DFT results

amorphous InGaZnO4 (cooled at 3 K/ps), In atom (bonded to 5 O; to 4 O without the defect; 2.59 Å from the defect) at interstitial H (charge -1; as a hydroxyl; nearest metals Ga at 2.4 Å, In at 2.5 Å, Zn at 2.6 Å, In at 2.6 Å and Ga at 3.5 Å) by r²SCAN (remark: such values missed their lab check, which had only other elements; a learned potential made the glass; metals trap two of the electrons, and in HSE06 such forms are almost never as stable as charge +1; includes a lasting rearrangement of the glass) => ¹¹⁵In C_Q -269 MHz, quadrupole asymmetry parameter η 0.66